{"compound": "Ca2TcO4", "space_group": "#139", "method": "RPA@r²SCAN", "formation energy from the elements [eV per atom]": -2.4}
{"compound": "Li2ZnSnS4", "space_group": "Pc", "method": "DFT-r2SCAN", "formation energy from the elements [eV per atom]": -1.1}
{"compound": "HfAgZn2", "space_group": "#225", "method": "RPA@r²SCAN", "formation energy from the elements [eV per atom]": 0.0}
{"compound": "NbSiC2", "space_group": "#160", "method": "SCAN", "remark": "doubtful: it includes the strain energy of another functional's geometry", "formation energy from the elements [eV per atom]": 0.4}